one Al atom on free-standing monolayer h-BN with a four-atom hole (one N and its three neighbours) whose 6 rim atoms are replaced by O | rev-vdW-DF2 on r2SCAN+rVV10 geometries (remark: not checked against measurements) | barrier to pass through the sheet from where it lands 0.52 eV
Na adatom on freestanding 1H-MoS$_2$ (monolayer, ε = 2% biaxial tension) with one S vacancy on each side, nearest to each other | rev-vdW-DF2 on r2SCAN+rVV10 geometries (remark: not checked against measurements) | barrier to pass through the sheet from where it lands 5.02 eV
one Cd atom on unsupported monolayer h-BN with a di-vacancy defect | rev-vdW-DF2 on r2SCAN+rVV10 geometries (remark: not checked against measurements; leaving the opening costs more) | barrier to pass through the sheet from where it lands 0.04 eV
single Cr adatom on a free-standing pristine GaS monolayer | rev-vdW-DF2 on r2SCAN+rVV10 geometries (remark: not checked against measurements) | barrier to pass through the sheet from where it lands 0.92 eV | barrier to pass through the sheet from its deepest site 1.13 eV
one Au atom on free-standing graphene with a divacancy rebuilt as three pentagons and three heptagons | r2SCAN+rVV10 (remark: not checked against measurements) | barrier to pass through the sheet from where it lands 4.74 eV
isolated Co atom on substrate-free single-layer h-BN with a 21.8° misorientation tilt boundary of pentagons and heptagons having homonuclear N-N bonds | r2SCAN+rVV10 (remark: not checked against measurements; the highest hop lies on one face, not in the crossing) | barrier to pass through the sheet from where it lands (from above) 1.28 eV | barrier to pass through the sheet from where it lands (from below) 2.11 eV
isolated Rh atom on defective free-standing ML GaS (one V_S, upper face) | r2SCAN+rVV10 (remark: not checked against measurements; a trap on the path costs more to leave; from below, a trap on the path costs more to leave; leaving the opening costs more) | barrier to pass through the sheet from where it lands (from above) 2.49 eV | barrier to pass through the sheet from where it lands (from below) 0.16 eV
one Sn atom on free-standing monolayer 1H-TaS2 with one S vacancy in the upper face | rev-vdW-DF2 (remark: not checked against measurements) | barrier to pass through the sheet from where it lands (from above) 4.66 eV | barrier to pass through the sheet from where it lands (from below) 4.31 eV
Pb single atom on pristine 1H-phase MoS$_2$ monolayer, free-standing | RPBE on r2SCAN+rVV10 geometries (remark: not checked against measurements; assumes that the spin changes freely) | barrier to pass through the sheet from where it lands 7.41 eV
one Ag atom adsorbed on 2% biaxially tensile-strained free-standing pristine monolayer 1H-WSe$_2$ | RPBE on r2SCAN+rVV10 geometries (remark: not checked against measurements) | barrier to pass through the sheet from where it lands 3.98 eV
single calcium adatom on suspended monolayer PtSe$_2$ (1T polytype) without defects | RPBE on r2SCAN+rVV10 geometries (remark: not checked against measurements; may not be converged) | barrier to pass through the sheet from where it lands 1.88 eV
Ir single atom on pristine 1H-phase MoS$_2$ monolayer, free-standing | rev-vdW-DF2 on r2SCAN+rVV10 geometries (remark: not checked against measurements) | barrier to pass through the sheet from where it lands 3.19 eV
Y adatom on free-standing monovacancy graphene (one C atom missing) | HSE06+rVV10 on r2SCAN+rVV10 geometries (remark: not checked against measurements) | barrier to pass through the sheet from where it lands 5.61 eV
one Ni atom on free-standing pristine monolayer 1T-HfS2 | rev-vdW-DF2 on r2SCAN+rVV10 geometries (remark: not checked against measurements) | barrier to pass through the sheet from where it lands 2.37 eV
single Mo adatom on a free-standing pristine InSe monolayer | HSE06+rVV10 on r2SCAN+rVV10 geometries (remark: not checked against measurements; the top is a crossing of two electronic states; a trap on the path costs more to leave; the highest hop lies on one face, not in the crossing; assumes that the spin changes freely) | barrier to pass through the sheet from where it lands 0.19 eV
one Sn atom on free-standing graphene with a trivacancy | r2SCAN+rVV10 (remark: not checked against measurements; leaving the opening costs more) | barrier to pass through the sheet from where it lands 0.75 eV
one Ru atom on free-standing monolayer h-BN with a divacancy | HSE06+rVV10 on r2SCAN+rVV10 geometries (remark: not checked against measurements; the saddle is unconfirmed; assumes that the spin changes freely; leaving the opening costs more) | barrier to pass through the sheet from where it lands 0.96 eV
single Fe atom adsorbed on a free-standing 1H-MoS$_2$ monolayer containing one substitutional Nb at one Mo site | r2SCAN+rVV10 (remark: not checked against measurements; the path crosses beside the opening) | barrier to pass through the sheet from where it lands 2.69 eV
lone cadmium atom on a free-standing one-layer 1H-TaS$_2$ membrane with one missing S atom in the top face | rev-vdW-DF2 (remark: not checked against measurements) | barrier to pass through the sheet from where it lands (from above) 4.10 eV | barrier to pass through the sheet from where it lands (from below) 4.10 eV
single Y adatom on free-standing monolayer h-BN containing a B monovacancy with its 3 edge atoms substituted by O | rev-vdW-DF2 on r2SCAN+rVV10 geometries (remark: not checked against measurements) | barrier to pass through the sheet from where it lands 2.14 eV
lone sodium atom on a free-standing one-layer 1H-TaS$_2$ membrane with one missing S atom in the top face | rev-vdW-DF2 (remark: not checked against measurements) | barrier to pass through the sheet from where it lands (from above) 4.64 eV | barrier to pass through the sheet from where it lands (from below) 4.74 eV
one Ga atom on a free-standing octahedral (1T) SnS$_2$ monolayer missing one S atom from its upper face | rev-vdW-DF2 on r2SCAN+rVV10 geometries (remark: not checked against measurements; from below, a trap on the path costs more to leave) | barrier to pass through the sheet from where it lands (from above) 1.21 eV | barrier to pass through the sheet from where it lands (from below) 1.45 eV
one Ru atom on free-standing monolayer 1H-MoS2 with one S vacancy in the upper face, at 2% biaxial tension | rev-vdW-DF2 on r2SCAN+rVV10 geometries (remark: not checked against measurements; from below, a trap on the path costs more to leave; assumes that the spin changes freely) | barrier to pass through the sheet from where it lands (from above) 2.91 eV | barrier to pass through the sheet from where it lands (from below) 1.15 eV
one Bi atom on free-standing 1L 1H-MoS$_2$ with a 21.8°-misoriented 5-7 tilt boundary with Mo-Mo bonds | HSE06+rVV10 on r2SCAN+rVV10 geometries (remark: not checked against measurements) | barrier to pass through the sheet from where it lands 3.49 eV
one potassium atom on an unsupported 1H-WS$_2$ monolayer with two neighbouring columns of sulfur removed | rev-vdW-DF2 on r2SCAN+rVV10 geometries (remark: not checked against measurements) | barrier to pass through the sheet from where it lands 5.68 eV
lone chromium atom on a free-standing one-layer 1H-TaS$_2$ membrane with one missing S atom in the top face | r2SCAN+rVV10 on rev-vdW-DF2 geometries (remark: not checked against measurements; a trap on the path costs more to leave; assumes that the spin changes freely; noisy, as this method makes the sheet falsely magnetic) | barrier to pass through the sheet from where it lands (from above) 2.56 eV | barrier to pass through the sheet from where it lands (from below) 2.94 eV
one Hf atom on free-standing graphene with a trivacancy | RPBE on r2SCAN+rVV10 geometries (remark: not checked against measurements; leaving the opening costs more) | barrier to pass through the sheet from where it lands 0.09 eV
one H atom on free-standing monolayer h-BN with a four-atom hole (one N and its three neighbours) whose 6 rim atoms are replaced by O | RPBE-D3(0) on r2SCAN+rVV10 geometries (remark: r2SCAN+rVV10 missed the one such barrier measured; partly strain, at r2SCAN+rVV10's lattice constant) | barrier to pass through the sheet from where it lands 0.15 eV | energy relative to the free atom (at the transition state for passing through) 0.11 eV | energy relative to ½ H2 (at the transition state for passing through) 2.40 eV | energy relative to an adatom on the pristine sheet (at the transition state for passing through) 0.16 eV
single Li adatom on a free-standing pristine GaS monolayer | rev-vdW-DF2 on r2SCAN+rVV10 geometries (remark: not checked against measurements) | barrier to pass through the sheet from where it lands 1.23 eV
single strontium adatom on suspended monolayer TiS$_2$ (1T polytype) without defects | HSE06+rVV10 on r2SCAN+rVV10 geometries (remark: not checked against measurements) | barrier to pass through the sheet from where it lands 4.92 eV
one Ni atom on free-standing monolayer 1H-MoS2 with a 21.8° tilt boundary of pentagons and heptagons, with S-S bonds | r2SCAN+rVV10 (remark: not checked against measurements; a trap on the path costs more to leave; leaving the opening costs more) | barrier to pass through the sheet from where it lands 0.48 eV
single Pd atom adsorbed on a free-standing 1H-MoS$_2$ monolayer containing one substitutional Nb at one Mo site | r2SCAN+rVV10 (remark: not checked against measurements) | barrier to pass through the sheet from where it lands 5.13 eV